DFT results

## the gas-phase dissociative ionization e⁻ + La(OH)(OEt)2 → La(OEt)2 + OH⁺ + 2 e⁻
ωB97M-V//ωB97X-D3(BJ) results
remark: not checked against measurements
thermochemical threshold energy at 0 K: 18.20 eV

## amorphous indium zinc oxide with an atomic In:Zn ratio of 1:3, O atom (neighbours Zn at 1.97 Å (which has 4 O), Zn at 2.00 Å (4 O), Zn at 2.03 Å (4 O), Zn at 2.15 Å (4 O); 2.53 Å from the defect) at an O vacancy (charge +2; the missing O was bonded to 4 Zn; nearest metals Zn at 2.2 Å, Zn at 2.4 Å, Zn at 2.5 Å, Zn at 2.8 Å and Zn at 3.5 Å)
r2SCAN with half a core hole results
remark: such values missed their lab check; a learned potential made the glass
shift of the onset of the O K-edge absorption (relative to the same atom without the defect): 0.14 eV
shift of the centroid of the O K-edge absorption (relative to the same atom without the defect): -0.07 eV

## baddeleyite (ZrO2), Ge at the Zr position next to an O vacancy defect (GeZr–VO), charge -1, spin 1/2, on the O site with 3 Zr at a mean 2.09 Å, about C1 symmetry, nucleus: Zr with 6 O at 2.04 to 2.28 Å, 2.89 Å from the atom with the most spin
PBEsol on HSE06 geometries results
remark: the sign means little, as η is near 1
quadrupole coupling eQVzz/h of ⁹¹Zr: 39.5 MHz

## 2% biaxially compressed free-standing ML 2H-WSe2 containing one Cl_Se defect
DFT-HSE06 results
most stable charge with Fermi level in mid gap: 1 e
highest stable charge: 1 e
lowest stable charge: -1 e

## amorphous In-Ga-Zn oxide (In:Ga:Zn = 1:2:1), Ga atom (bonded to 4 O; 2.64 Å from the defect) at interstitial H (charge -1; as a hydroxyl; nearest metals Zn at 2.3 Å, Zn at 2.4 Å, Ga at 2.6 Å, Zn at 2.8 Å and Ga at 3.1 Å)
LAK on r2SCAN geometries results
remark: such values missed their lab check; a learned potential made the glass; metals trap two of the electrons, and in HSE06 such forms are almost never as stable as charge +1
quadrupole coupling C_Q of ⁷¹Ga: -17.2 MHz

## α-cristobalite SiO2(101) with 4.9 single silanols per nm², etch step (*NH)Si(CH3)3 + HF(g) → *NH2 + SiF(CH3)3(g) (HF breaking the last Si-N back bond), 1.63 nm² cell
HSE06-D3(BJ)//r2SCAN+rVV10 with a ωB97M-V cluster correction results
remark: not checked against measurements; a proton is already shared or passed in the adsorbed state
adsorption energy before reaction (negative if bound): -0.69 eV

## MgZnSe2 (space group P-4m2), As at the Zn position (AsZn), chemically ordered alloy
r2SCAN+rVV10 results
Bader charge of the As atom (defect charge +2): 0.67 e
Bader charge of the As atom (defect charge +1): 0.68 e
Bader charge of the As atom (defect charge 0): 0.41 e
Bader charge of the As atom (defect charge -1): -0.02 e

## V2N (space group P-31m), Ga migration by the vacancy mechanism, on V's site, paired with a vacancy of V
PBEsol on r2SCAN geometries results
remark: the same calculation in r2SCAN missed its lab check
activation energy of diffusion at a fixed vacancy concentration: 2.49 eV

## wurtzite Al0.67Sc0.33N(0001) capacitor with short-circuited Pt(111) electrodes, thickness 8 cation planes, zigzag-ordered alloy, fcc Pt electrode strained to the film, abrupt single-domain model, top-interface electrode layer adjacent to the film made entirely of Al, polarization oriented away from the top interface
PBEsol on r2SCAN+rVV10 geometries results
remark: not checked against measurements; an electrode reconstructed
out-of-plane electric field in the film (negative if it opposes the polarization): 0.3 MV/cm

## BiSbTe3 (space group P2/m), interstitial Mo, an ordered alloy
r2SCAN+rVV10 results
distance from the Mo atom to its nearest neighbour, Te (charge +3): 2.80 Å
distance from the Mo atom to its nearest neighbour, Sb (charge +1): 2.69 Å
distance from the Mo atom to its nearest neighbour, Sb (charge 0): 2.62 Å

## monolayer GaSe-type InTe on a polar monolayer of α-In2Se3-type Ga2Se3, √3×√3 on 2×2 cells, rotated by 30°, the polar layer strained to fit, the polar layer's dipole away from GaSe-type InTe, which lies on its sixfold side
r2SCAN+rVV10 results
remark: not checked against measurements
valence band maximum relative to the vacuum above (at 0.38 of the way from Γ to M in the supercell's folded zone): -5.640 eV
share of the valence band maximum on layer 1 from the bottom: 8 %
share of the valence band maximum on layer 2 from the bottom: 92 %
conduction band minimum relative to the vacuum above (at Γ in the supercell's folded zone): -4.806 eV
share of the conduction band minimum on layer 1 from the bottom: 99 %
share of the conduction band minimum on layer 2 from the bottom: 1 %

## tetragonal SrTiO3 (space group I4/mcm), Ag at the Ti position (AgTi), charge -3, atom: Ti with 6 O at 1.78 to 2.05 Å, 3.9 Å from the defect
r2SCAN ΔSCF results
remark: such values missed their lab check, which had only other elements
initial-state part of the Ti 2p shift (relative to the perfect crystal): -0.61 eV

## zinc-blende ZnS (space group F-43m), Pb on Zn's site, net spin 1 μB at charge +1 and 0 μB at charge 0
HISS results
remark: such values missed their lab check
vertical emission energy if radiative (electron capture at charge +1): 2.00 eV
vertical photoionization energy (electron release from charge 0): 2.98 eV
vertical emission energy if radiative (hole capture at charge 0): 0.94 eV
vertical photoionization energy (hole release from charge +1): 1.92 eV

## reaction Ru(tmm)(CO)3* → Ru(tmm)(CO)2* + CO* on Al-terminated RuAl(100) precovered with 3.1 CH3CH(CH2)CH3 per nm², 1.61 nm² cell, tmm: trimethylenemethane
r2SCAN+rVV10//rev-vdW-DF2 results
remark: the same calculation in rev-vdW-DF2 missed its lab check on clean surfaces' barriers
activation barrier from the adsorbed reactant: 0.31 eV
energy of the transition state less that on the clean surface, both relative to the gas: 0.31 eV

## InF3 bulk phase (space group R-3c), etch reaction InF3(s) + CH3SH(g) → InF2(SCH3)(g) + HF(g)
r2SCAN+rVV10 results
overall reaction energy per atom removed: 3.16 eV

## a perfect crystal of fcc Cu, pulled normal to (321) at 0 K with the lateral lattice held and no shear, in its smallest cell, which allows no slip, tension positive
RPBE results
normal stress (at 18% strain): 16.0 GPa
normal stress (at 21% strain): 16.5 GPa
normal stress (at 24% strain): 16.8 GPa
normal stress (at 27% strain): 17.0 GPa
normal stress (at 27.75% strain): 17.0 GPa
normal stress (at 28.5% strain): 16.9 GPa